crystal & case & method & remark & result \\
\hline
a-InGaZnO (In:Ga:Zn = 1:1:2) & O atom (neighbours Ga at 1.89 Å (which has 4 O), Zn at 1.92 Å (4 O), In at 2.08 Å (5 O)), non-defective cell, melt-quench realization 5, spectrum broadened by 1 eV, photon energies calibrated using the experimental ZnO peak & LAK with a full core hole on r²SCAN geometries & not checked against measurements; a learned potential made the glass & σ_peak (O K-edge absorption, 1st of 2 peaks) 0.92 Mb; σ_abs at O K-edge peak 2 of 2 1.10 Mb \\
a-InGaZnO (In:Ga:Zn = 5:1:6) & O atom (neighbours Zn at 2.01 Å (which has 4 O), Zn at 2.03 Å (4 O), In at 2.04 Å (5 O), In at 2.18 Å (6 O)), non-defective cell, melt-quench realization 7, spectrum broadened by 1 eV, photon energies calibrated using the experimental ZnO peak & LAK with a full core hole on r²SCAN geometries & not checked against measurements; a learned potential made the glass & σ_peak (O K-edge absorption, 1st of 3 peaks) 0.99 Mb; σ_abs at O K-edge peak 2 of 3 0.65 Mb; O K-edge NEXAFS cross section at the 3rd of 3 maxima 0.47 Mb \\
Ga₂O₃ (amorphous) & O atom (neighbours Ga at 1.84 Å (which has 4 O), Ga at 1.99 Å (4 O), Ga at 2.03 Å (5 O)), non-defective cell, melt-quench realization 5, spectrum broadened by 1 eV, photon energies calibrated using the experimental ZnO peak & r²SCAN with a full core hole & not checked against measurements; a learned potential made the glass & σ_peak (O K-edge absorption, 1st of 2 peaks) 1.11 Mb; σ_abs at O K-edge peak 2 of 2 1.10 Mb \\
low-density non-crystalline InGaZnO₄ (mass density 5.53 g/cm³) & O atom (neighbours Ga at 1.98 Å (which has 5 O), In at 2.08 Å (5 O), In at 2.24 Å (6 O), Zn at 2.30 Å (5 O)), non-defective cell, melt-quench realization 7, spectrum broadened by 1 eV, photon energies calibrated using the experimental ZnO peak & LAK with a full core hole on r²SCAN geometries & not checked against measurements; a learned potential made the glass & O K-edge XAS cross section at the maximum of the sole peak 1.28 Mb \\
amorphous Ga-Zn oxide (Ga:Zn = 1:2) & O atom (neighbours Ga at 1.83 Å (which has 4 O), Ga at 1.84 Å (4 O), Zn at 2.13 Å (4 O); 3.5 Å from the defect) at an O vacancy (charge +2; the missing O was bonded to 1 Ga and 2 Zn; nearest metals Ga at 1.9 Å, Zn at 2.6 Å, Zn at 3.0 Å, Ga at 3.0 Å and Zn at 3.6 Å), 1 eV broadening, energy scale calibrated to ZnO's measured peak & r²SCAN with half a core hole & not checked against measurements; a learned potential made the glass & σ_peak (O K-edge absorption, 1st of 2 peaks) 1.19 Mb; σ_abs at O K-edge peak 2 of 2 0.68 Mb \\
amorphous indium-gallium oxide (3:1 In:Ga) & O atom (neighbours Ga at 1.82 Å (which has 4 O), Ga at 1.84 Å (5 O), In at 2.14 Å (6 O)), non-defective cell, melt-quench realization 7, spectrum broadened by 1 eV, photon energies calibrated using the experimental ZnO peak & r²SCAN with half a core hole & not checked against measurements; a learned potential made the glass & σ_peak (O K-edge absorption, 1st of 2 peaks) 1.44 Mb; σ_abs at O K-edge peak 2 of 2 0.80 Mb \\
amorphous gallium-zinc oxide (1:5 Ga:Zn) & O atom (neighbours Zn at 1.84 Å (which has 4 O), Zn at 1.98 Å (4 O), Zn at 1.99 Å (4 O), Zn at 2.09 Å (4 O)), non-defective cell, melt-quench realization 5, spectrum broadened by 1 eV, photon energies calibrated using the experimental ZnO peak & LAK with a full core hole on r²SCAN geometries & not checked against measurements; a learned potential made the glass & σ_peak (O K-edge absorption, 1st of 3 peaks) 1.07 Mb; σ_abs at O K-edge peak 2 of 3 0.62 Mb; O K-edge NEXAFS cross section at the 3rd of 3 maxima 0.43 Mb \\
a-InGaZnO (In:Ga:Zn = 3:2:1) & O atom (neighbours Ga at 1.88 Å (which has 4 O), Ga at 1.93 Å (4 O), In at 2.13 Å (6 O); 1.45 Å from the defect) at an O vacancy (charge +2; the missing O was bonded to 1 In and 2 Ga; nearest metals Ga at 1.7 Å, In at 2.3 Å, Ga at 2.9 Å, Ga at 3.0 Å and In at 3.5 Å), broadening of 1 eV, energy axis shifted so the ZnO peak matches experiment & LAK with a full core hole on r²SCAN geometries & not checked against measurements; a learned potential made the glass & σ_peak (O K-edge absorption, 1st of 3 peaks) 1.26 Mb; σ_abs at O K-edge peak 2 of 3 0.84 Mb; O K-edge NEXAFS cross section at the 3rd of 3 maxima 0.32 Mb \\
a-InGaZnO (In:Ga:Zn = 3:1:2) & mean spectrum of 56 random O atoms, pristine, broadened by 1 eV, energies aligned to the experimental peak of ZnO & r²SCAN with half a core hole & not checked against measurements; a learned potential made the glass & σ_peak (O K-edge absorption, 1st of 2 peaks) 0.90 Mb; σ_abs at O K-edge peak 2 of 2 0.90 Mb \\
amorphous indium-gallium oxide (2:1 In:Ga) & O atom (neighbours Ga at 1.85 Å (which has 4 O), Ga at 1.86 Å (4 O), In at 2.21 Å (4 O)), non-defective cell, melt-quench realization 1, spectrum broadened by 1 eV, photon energies calibrated using the experimental ZnO peak & LAK with a full core hole on r²SCAN geometries & not checked against measurements; a learned potential made the glass & σ_peak (O K-edge absorption, 1st of 3 peaks) 1.20 Mb; σ_abs at O K-edge peak 2 of 3 0.79 Mb; O K-edge NEXAFS cross section at the 3rd of 3 maxima 0.37 Mb \\
amorphous indium-zinc oxide (1:3 In:Zn) & O atom (neighbours Zn at 1.85 Å (which has 3 O), Zn at 1.89 Å (4 O), Zn at 1.89 Å (4 O); 3.74 Å from the defect) at an O vacancy (charge 0; the missing O was bonded to 1 In and 3 Zn; nearest metals Zn at 1.8 Å, Zn at 1.9 Å, In at 2.2 Å, Zn at 2.8 Å and Zn at 3.4 Å), broadening of 1 eV, energy axis shifted so the ZnO peak matches experiment & r²SCAN with a full core hole & not checked against measurements; a learned potential made the glass & σ_peak (O K-edge absorption, 1st of 4 peaks) 0.96 Mb; σ_abs at O K-edge peak 2 of 4 0.91 Mb; O K-edge NEXAFS cross section at the 3rd of 4 maxima 0.49 Mb; O K-edge XAS peak cross-section (peak 4 of 4) 0.41 Mb \\
amorphous In-Zn oxide (In:Zn = 1:2) & O atom (neighbours Zn at 1.94 Å (which has 4 O), In at 2.10 Å (5 O), Zn at 2.15 Å (4 O), Zn at 2.18 Å (5 O), Zn at 2.26 Å (5 O)), defect-free, quenched sample 5, 1 eV broadening, energy scale calibrated to ZnO's measured peak & r²SCAN with a full core hole & not checked against measurements; a learned potential made the glass & σ_peak (O K-edge absorption, 1st of 3 peaks) 1.07 Mb; σ_abs at O K-edge peak 2 of 3 0.81 Mb; O K-edge NEXAFS cross section at the 3rd of 3 maxima 0.56 Mb \\
a-InGaZnO (In:Ga:Zn = 2:1:3) & O atom (neighbours Zn at 1.87 Å (which has 3 O), In at 2.17 Å (6 O), In at 2.20 Å (5 O), In at 2.25 Å (5 O); 2.56 Å from the defect) at an O vacancy (charge +2; the missing O was bonded to 2 In, 1 Ga and 1 Zn; nearest metals In at 2.4 Å, In at 2.5 Å, Zn at 2.6 Å, Ga at 2.8 Å and Zn at 2.9 Å), broadening of 1 eV, energy axis shifted so the ZnO peak matches experiment & LAK with a full core hole on r²SCAN geometries & not checked against measurements; a learned potential made the glass & σ_peak (O K-edge absorption, 1st of 3 peaks) 1.33 Mb; σ_abs at O K-edge peak 2 of 3 0.58 Mb; O K-edge NEXAFS cross section at the 3rd of 3 maxima 0.51 Mb \\
a-InGaZnO (In:Ga:Zn = 1:3:6) & O atom (neighbours Zn at 1.97 Å (which has 4 O), Ga at 2.02 Å (5 O), Zn at 2.10 Å (5 O), In at 2.16 Å (6 O)), non-defective cell, melt-quench realization 5, spectrum broadened by 1 eV, photon energies calibrated using the experimental ZnO peak & r²SCAN with a full core hole & not checked against measurements; a learned potential made the glass & σ_peak (O K-edge absorption, 1st of 2 peaks) 0.94 Mb; σ_abs at O K-edge peak 2 of 2 0.78 Mb \\
a-InGaZnO (In:Ga:Zn = 2:1:2) & O atom (neighbours Zn at 1.99 Å (which has 4 O), In at 2.18 Å (4 O), In at 2.24 Å (5 O), In at 2.31 Å (6 O)), non-defective cell, melt-quench realization 6, spectrum broadened by 1 eV, photon energies calibrated using the experimental ZnO peak & r²SCAN with a full core hole & not checked against measurements; a learned potential made the glass & σ_peak (O K-edge absorption, 1st of 2 peaks) 1.02 Mb; σ_abs at O K-edge peak 2 of 2 0.93 Mb \\
a-InGaZnO (In:Ga:Zn = 1:2:1) & O atom (neighbours Ga at 1.93 Å (which has 4 O), Ga at 1.93 Å (4 O), Zn at 1.99 Å (4 O), Zn at 2.20 Å (4 O); 2.36 Å from the defect) at an O vacancy (charge +2; the missing O was bonded to 1 In, 2 Ga and 1 Zn; nearest metals In at 2.2 Å, Ga at 2.3 Å, Ga at 2.3 Å, Zn at 2.4 Å and Ga at 3.2 Å), broadening of 1 eV, energy axis shifted so the ZnO peak matches experiment & r²SCAN with half a core hole & not checked against measurements; a learned potential made the glass; includes a lasting rearrangement of the glass & O K-edge XAS cross section at the maximum of the sole peak 1.82 Mb \\